{"compound": "K3(S2O7)(HSO4)", "space_group": "No. 14", "method": "r²SCAN", "electron mass (along b) [m_e]": 0.54, "electron mass (at 2° from c) [m_e]": 0.65, "electron mass (at 2° from the normal to the bc plane) [m_e]": 0.69}
{"compound": "KOsOBr4", "space_group": "No. 12", "method": "r2SCAN+rVV10", "bulk over shear modulus": 1.52, "longitudinal sound speed [km/s]": 3.25, "transverse sound speed [km/s]": 1.92, "mean sound speed [km/s]": 2.13, "Debye temperature [K]": 217, "minimum lattice thermal conductivity [W/(m K)]": 0.46}
{"compound": "Ba5Bi2O9(O2)", "space_group": "C2", "method": "r²SCAN", "electrons per atom (filled shells, Ba 5p)": 5.9, "band centre from the valence band top (filled shells, Ba 5p) [eV]": -11.51, "electrons per atom (filled shells, Bi 6s)": 1.0, "band centre from the valence band top (filled shells, Bi 6s) [eV]": -9.05, "electrons per atom (filled shells, Bi 6p)": 1.1, "band centre from the valence band top (filled shells, Bi 6p) [eV]": -4.35}
{"compound": "rubidium lanthanum bismuth sulfide (Rb4La3BiS8)", "space_group": "No. 166", "method": "r2SCAN+rVV10", "electron density of states mass [m_e]": 1.3, "effective density of conduction states at 300 K [per cm³]": 3.7e+19, "distance to the next conduction band [eV]": 0.00, "hole mass [m_e]": 1.8, "hole density of states mass [m_e]": 7.0, "effective density of valence states at 300 K [per cm³]": 4.7e+20}
{"compound": "lithium thallium manganese iodide (LiTl2MnI6)", "space_group": "No. 2", "method": "r2SCAN+U+rVV10", "energy of formation [eV per atom]": -0.74}
{"compound": "NaSbSe2", "space_group": "No. 15", "method": "r2SCAN+rVV10", "mean Bader basin volume (Na) [Å³]": 9.7, "mean Bader basin volume (Sb) [Å³]": 24.6, "mean Bader basin volume (Se) [Å³]": 35.7}
{"compound": "Y-Ni-Al compound YNi3Al2", "space_group": "No. 191", "method": "r²SCAN", "field gradient Vzz (Y) [×10²¹ V/m²]": 1.82, "field gradient's asymmetry (Y)": 0.00, "field gradient Vzz (Ni) [×10²¹ V/m²]": 1.41, "field gradient's asymmetry (Ni)": 0.65, "quadrupole coupling size (Ni) [MHz]": 5.53, "highest NQR line (Ni) [MHz]": 2.95}
{"compound": "In-Bi compound In5Bi3", "space_group": "No. 140", "method": "r2SCAN+rVV10", "permittivity at 633 nm (ε1)": -35, "permittivity at 633 nm (ε2)": 28}
{"compound": "MgAs2S4", "space_group": "No. 12", "method": "r2SCAN+rVV10", "volume [Å³ per atom]": 21.6}
{"compound": "C10H10ClN3O2S", "space_group": "No. 2", "method": "HSE06", "calculated band gap [eV]": 2.70}
{"compound": "Mg14NiCu", "space_group": "Amm2", "method": "r²SCAN", "interband ε2 (3 eV)": 4.0, "interband ε2 (5 eV)": 1.0}
{"compound": "Zr-In-Sn compound Zr12InSn3", "space_group": "No. 123", "method": "r²SCAN", "interband ε2 (0.5 eV)": 83, "interband ε2 (0.75 eV)": 60, "interband ε2 (1 eV)": 43, "interband ε2 (1.25 eV)": 37, "interband ε2 (1.5 eV)": 30, "interband ε2 (2 eV)": 16}